Simulation summary

Within r2SCAN+rVV10, an unsupported (100) nanosheet comprising 6 cationic layers of orthorhombic Pca21-Hf0.5Zr0.5O2 ([001] polar axis, layer-by-layer Hf/Zr ordering, biaxial strain ε = +1.5%, adsorbate-free) (remark: not checked against measurements) is found to have an energy of the equally strained crystal that it was cut from relative to the bulk monoclinic (P21/c) phase without strain of 59.6 meV per cation.